Simulation summary

Cu4Al3 [R-3m]
functional: r²SCAN
density of states within about 0.4 eV of the Fermi energy: 0.299 states/eV per atom